Simulation summary

Within r2SCAN+rVV10, Y6Ge2SiTe3 [C2/m] is found to have a minimum yttrium–silicon bond distance d_min of 2.88 Å, a minimum yttrium–germanium bond distance d_min of 2.89 Å and a minimum yttrium–tellurium bond distance d_min of 3.15 Å.
FePd9In2 [P4/mmm] was studied in DFT-r2SCAN, where its minimum iron–palladium bond distance d_min equals 2.70 Å, its distance between nearest palladium atoms equals 2.70 Å and its minimum palladium–indium bond distance d_min equals 2.81 Å.
Within r2SCAN+rVV10, DyHoNBr3 [C2/m] is found to have a minimum holmium–nitrogen bond distance d_min of 2.21 Å, a minimum dysprosium–nitrogen bond distance d_min of 2.30 Å, a minimum holmium–bromine bond distance d_min of 2.86 Å and a minimum dysprosium–bromine bond distance d_min of 2.93 Å.
Pu2CS [R-3m] was studied in DFT-r2SCAN, where its minimum plutonium–carbon bond distance d_min equals 2.54 Å and its minimum plutonium–sulfur bond distance d_min equals 2.84 Å.
Ag10In6Ga [P-31m] was studied in DFT-r2SCAN, where its minimum silver–indium bond distance d_min equals 2.82 Å, its distance between nearest silver atoms equals 2.92 Å and its minimum indium–gallium bond distance d_min equals 3.01 Å.
RbNaZn2F6 [P4/mmm] was studied in DFT-r2SCAN, where its minimum zinc–fluorine bond distance d_min equals 1.98 Å, its minimum sodium–fluorine bond distance d_min equals 2.78 Å and its minimum rubidium–fluorine bond distance d_min equals 2.86 Å.
Within DFT-r2SCAN, Sr3Pd7B2 [R-3m] is found to have a minimum palladium–boron bond distance d_min of 2.16 Å, a distance between nearest palladium atoms of 2.78 Å and a minimum strontium–palladium bond distance d_min of 3.16 Å.
Within DFT-r2SCAN, Sc6RhAl3 [P21/m] is found to have a minimum scandium–rhodium bond distance d_min of 2.69 Å and a minimum scandium–aluminum bond distance d_min of 2.84 Å.
Within r2SCAN+U, Li4CeCu3F12 [Im-3] is found to have a minimum copper–fluorine bond distance d_min of 1.97 Å, a minimum lithium–fluorine bond distance d_min of 1.97 Å and a minimum cerium–fluorine bond distance d_min of 2.56 Å.
Within r2SCAN+rVV10, C8H8Ag2N4O5S [P-1] is found to have a minimum oxygen–hydrogen bond distance d_min of 0.98 Å, a minimum carbon–hydrogen bond distance d_min of 1.08 Å, a minimum carbon–nitrogen bond distance d_min of 1.33 Å, a distance between nearest carbon atoms of 1.38 Å, a minimum oxygen–sulfur bond distance d_min of 1.47 Å and a minimum silver–nitrogen bond distance d_min of 2.16 Å.
YSc3Fe8 [R3m] was studied in DFT-r2SCAN, where its distance between nearest iron atoms equals 2.49 Å, its minimum scandium–iron bond distance d_min equals 2.89 Å and its minimum yttrium–iron bond distance d_min equals 2.96 Å.
Within r2SCAN+rVV10, Ba5PtAs2O [Cmc21] is found to have a minimum barium–oxygen bond distance d_min of 2.43 Å, a minimum barium–platinum bond distance d_min of 3.07 Å and a minimum barium–arsenic bond distance d_min of 3.29 Å.
Sr2PdPt4Si3 [P-4m2] was studied in DFT-r2SCAN, where its minimum platinum–silicon bond distance d_min equals 2.35 Å, its minimum palladium–platinum bond distance d_min equals 2.62 Å and its minimum strontium–platinum bond distance d_min equals 3.20 Å.
Ag2SiF6 [C2/m] was studied in DFT-r2SCAN, where its minimum silicon–fluorine bond distance d_min equals 1.70 Å and its minimum silver–fluorine bond distance d_min equals 2.41 Å.
Within DFT-r2SCAN, Sr2NiPt4Sb3 [P-4m2] is found to have a minimum nickel–platinum bond distance d_min of 2.60 Å, a minimum platinum–antimony bond distance d_min of 2.60 Å and a minimum strontium–nickel bond distance d_min of 3.43 Å.
Within r2SCAN+rVV10, Pb3O2(CO3) [Pnma] is found to have a minimum carbon–oxygen bond distance d_min of 1.28 Å and a minimum lead–oxygen bond distance d_min of 2.21 Å.